Computed values

AsBMg4Se4 (Cmc2_1, no. 36); r²SCAN+rVV10; computed band gap: 0.48 eV
P2PtTi3 (Pnma, no. 62); r²SCAN+rVV10; volume per atom: 15.0 Å³ per atom
MnO6SnV (P2/c, no. 13); r²SCAN+U+rVV10; volume per atom: 10.5 Å³ per atom
O6RuTi2 (Cmmm, no. 65); r²SCAN+U; volume per atom: 10.5 Å³ per atom